crystal & case & functional & remark & result \\
\hline
O vacancy close to the GaAs(110)/HfO$_{2}$ interface & 5.4 Å into amorphous HfO$_{2}$ from interface 1, the upper GaAs(110) face against HfO$_{2}$, site bonded to 3 Hf & TASK & one site in one model; a metastable level in HSE06; the glass itself may hold the carrier; the same calculation in HSE06 missed its lab check & transition level above valence band of GaAs (+1/0) 1.21 eV \\
As dangling bond (backed by two Ga and one As) with added F near the interface of Al2O3 on As-terminated GaAs(001) & GaAs side of interface 2 with Al$_{2}$O$_{3}$ (lower GaAs(001) face, As-terminated), distance 1.2 Å & HSE06 & one site in one model; a metastable level; a lower structure may be missing; the passivant doesn't stay bonded at the defect; the defect moves or rebonds away from this site; this method missed its lab check & transition level above valence band of GaAs (0/-1) 0.66 eV \\